Simulation summary

Ziman's formula (on r²SCAN's electron-phonon coupling, with PBEsol's spin-orbit correction) predicts that Sc3SnN in Pm-3m has a rise of the phonon-limited resistivity with temperature at 300 K of 0.395 % per K. Ziman's formula (on r²SCAN's electron-phonon coupling, with PBEsol's spin-orbit correction) predicts that AlW3V4 in Im-3m, cubic (spin-orbit: if heavy) has a rise of the phonon-limited resistivity with temperature at 300 K of 0.390 % per K. Ziman's formula (on r²SCAN's electron-phonon coupling, with PBEsol's spin-orbit correction) gives Y3PbN2 in P63/mmc, hexagonal a rise of the phonon-limited resistivity with temperature at 300 K of 0.378 % per K. Ziman's formula (on r²SCAN's electron-phonon coupling, with PBEsol's spin-orbit correction) gives IrSc3O in Cmcm, orthorhombic a rise of the phonon-limited resistivity with temperature at 300 K of 0.377 % per K. Ziman's formula (on r²SCAN's electron-phonon coupling, with PBEsol's spin-orbit correction) predicts that La5SiTe4 in I4/m, tetragonal has a rise of the phonon-limited resistivity with temperature at 300 K of 0.349 % per K. Ziman's formula (on r²SCAN's electron-phonon coupling, with PBEsol's spin-orbit correction) gives Sc3TaN4 in P63/mmc (spin-orbit: if heavy) a rise of the phonon-limited resistivity with temperature at 300 K of 0.564 % per K. Ziman's formula (on r²SCAN's electron-phonon coupling, with PBEsol's spin-orbit correction) gives Hf3BN2 in Immm, orthorhombic a rise of the phonon-limited resistivity with temperature at 300 K of 0.457 % per K. Ziman's formula (on r²SCAN's electron-phonon coupling, with PBEsol's spin-orbit correction) predicts that Y2C2Te in C2/c, monoclinic has a rise of the phonon-limited resistivity with temperature at 300 K of 0.366 % per K.